DFT results

Crystal; Space group; System; Functional; Remark; Result
KBiS2; P-3m1; -; r2SCAN; -; "length of lattice vector a 4.096 Å; unit-cell edge length c 7.590 Å"
Ga2 La1 Ni1 Rh1; P4/nmm, No. 129; neutral Rh_{Ni}, supercell of 30 atoms; PBEsol; -; DOS near E_F (about ±0.4 eV) 0.591 states/eV per atom
Fe3 Ga2; R-3m, No. 166; (10-11) surface plane, thickness t = 13.5 Å; PBEsol+DMFT; -; "maximum PM-phase persistent d-shell moment 2.433 Bohr magnetons; largest instantaneous d-electron local moment 2.689 Bohr magnetons"
Al3 Cu2 Sr1; Cmcm, No. 63; Ga_{Al} (7-fold site), 1 out of 12; HSE06; -; energy of substitution -0.10 eV
Al2 As4 B1 Ga1; Pmm2, No. 25; -; r2SCAN; -; "length of lattice vector a 3.833 Å; length of lattice vector b 7.714 Å; unit-cell edge length c 5.516 Å"
Bi1 Gd1 O2 S1; Cm, No. 8; -; LC-ωPBE; -; max. atomic spin moment m_s 6.809 Bohr magnetons
Hf1 N1 Ti1; C2/m, No. 12; (001) surface plane, thickness t = 4.8 Å; PBEsol; -; vacuum work function 3.92 eV
Al1 Au1; P4/nmm, No. 129; neutral V_{Al}, supercell of 32 atoms; HISS; -; DOS near E_F (about ±0.4 eV) 0.177 states/eV per atom
Ca1 O8 V3; C2/m, No. 12; (110) surface plane, thickness t = 14.0 Å; HSE06; -; calculated electronic band gap 2.50 eV
Bi1 Ti7; I4/mmm, No. 139; Sc_{Ti} (next to 4 Bi and 8 Ti), 1 out of 28; r2SCAN; -; energy of substitution -0.37 eV
Au1 Cs1 Te3 U1; Cmcm, No. 63; -; TM; -; net spin moment 0.33 μ_B/atom
In1 Sb1 Te4; C2/m, No. 12; (010) surface plane, thickness t = 8.6 Å; HSE06; -; DOS near E_F (about ±0.2 eV) 0.273 states/eV per atom
Ga3 Ge2 Pt1 Sc2 Y1; Amm2, No. 38; (010) surface plane, thickness t = 5.9 Å; PBEsol; -; DOS near E_F (about ±0.2 eV) 0.383 states/eV per atom
Ca2 Sn1 Te3; Immm, No. 71; -; PBEsol; -; effective mass of electrons 0.12 m_e
Cl7 Mo2 O2 Tl1; Pmmn, No. 59; neutral V_{Cl} (site 2 of 3), vs. pure elements, 24 atoms/cell; r²SCAN+rVV10; -; formation enthalpy 2.56 eV
Co3Ni; I4/mmm; (100) surface, 7.0 Å film; PBEsol; -; γ_surf 2.91 J/m²
Ag1 Pd2 Sn2; P-3m1, No. 164; (10-10) surface plane, thickness t = 3.9 Å; MS-B86bl; -; calculated electronic band gap 0.00 eV
Cd1 O2 Zn1; P2, No. 3; In_{Cd} (site 2 of 2), 1 out of 6; LAK; -; "calculated largest E_g near the Fermi energy 0.457 eV; calculated HOMO-LUMO energy gap ΔE_HL 0.000 eV"
NaHCN2; Pbcm, No. 57; neutral V_{N} (3-fold site), supercell of 40 atoms; r²SCAN+rVV10; doubtful; calculated largest E_g near the Fermi energy 2.515 eV
Au2 Ga2 Zn1; P-3m1, No. 164; (0001) surface plane, thickness t = 5.3 Å; TASK; doubtful; vacuum work function 4.19 eV
As2 Cs1 Na2 Rb3; P3m1, No. 156; -; r²SCAN+D3(BJ); doubtful: it includes the strain energy of another functional's geometry; enthalpy of mixing ΔH_mix from the P63/mmc end members Rb2NaAs and Cs2NaAs 3.166 meV/atom
Au1 Mg4 Pd5; P4/mmm, No. 123; -; PBEsol; -; cell volume per atom 15.6 Å^3/atom
Ba1 Pd2 Sr1 Zn2; P-3m1, No. 164; -; optB88-vdW; -; DOS near E_F (about ±0.4 eV) 0.413 states/eV per atom
LaSc2Ga2; I4/mmm; (100) surface, 4.4 Å film; r2SCAN; -; "mean distance to the closest neighbouring atom 2.658 Å; height difference between the highest and lowest nuclei in the film 2.482 Å; minimum atomic pair distance r_min 2.464 Å"
C1 Ge1 Si2; Cm, No. 8; neutral V_{Si} (site 6 of 8), vs. pure elements, 48 atoms/cell; r2SCAN; -; formation enthalpy 2.92 eV
Nb1 S6 Se2 W3; P-6m2, No. 187; neutral Se_{S} (site 1 of 3), vs. pure elements, 36 atoms/cell; SevenNet-l3i5 (machine-learned potential); doubtful: it includes the strain energy of another functional's geometry; formation enthalpy 0.47 eV
SrBi2O4; C2/m; -; TASK; -; "calculated largest E_g near the Fermi energy 3.885 eV; calculated HOMO-LUMO energy gap ΔE_HL 3.885 eV"
Hf3 O12 Pb4 Ti1; Pm, No. 6; Al_{Pb} (site 3 of 3), 1 out of 8; r²SCAN+rVV10; -; "calculated largest E_g near the Fermi energy 1.846 eV; calculated HOMO-LUMO energy gap ΔE_HL 1.274 eV"
ScInAlN3; C2/c; (010) surface, 4.7 Å film; PBEsol; -; γ_surf 2.34 J/m²
Al4 Co1 Ni1 Ru2; P4/mmm, No. 123; neutral V_{Co}, vs. pure elements, 32 atoms/cell; MACE-MPA-0 (machine-learned potential); -; formation enthalpy 1.61 eV
Ba1 Ca1 Ir2 N2; P-4m2, No. 115; Sr_{Ca}, 1 out of 4; r²SCAN+D3(BJ)-ATM+SOC; doubtful: it includes the strain energy of another functional's geometry; energy of substitution 0.32 eV
Al2 Ga2 Mn3; C2/m, No. 12; (100) surface plane, thickness t = 8.1 Å; HISS; -; "DOS near E_F (about ±0.2 eV) 0.393 states/eV per atom; spin polarization near the Fermi level -35.85 %; max. atomic spin moment m_s 4.245 Bohr magnetons"